Computed values

La5Te5S [C2/m] by r2SCAN+rVV10 => optical absorption per unit volume of a small spherical particle in water between 400 and 700 nm 8.4 μm²/μm³, optical absorption per unit volume of a small spherical particle in water between 700 and 1350 nm 17 μm²/μm³